Computed values

dried amorphous SiO$_{2}$ surface with strained, exposed Si and a free OH density of 1.4 nm⁻², O atom (in CH3O3S; bonded to S, and to Si of the surface) of reacted MeSO3H (split into CH3O3S (on Si) and H (on O)), at a coverage of 0.69/nm² by PBEsol ΔSCF on r²SCAN+rVV10 geometries (remark: its lab check passed, but had no case like this; one small patch, and a learned potential made the glass; the surface is metastable, as it has a lower form; other products may be lower) -> core-level O 1s binding energy (from the vacuum level of the adsorbate-free surface, calibrated to one measured line) 539.34 eV, core-level O 1s binding-energy shift (relative to the substrate's own line) 1.16 eV
Ru(0001), with a quarter layer of O in hcp hollows (2×2), O atom (bonded to C, and to Ru of the surface) of intact adsorbed HCOOH, coverage 0.99 per nm² by r²SCAN ΔSCF on r²SCAN+rVV10 geometries -> core-level O 1s binding energy (from the Fermi level, calibrated to one measured line) 532.23 eV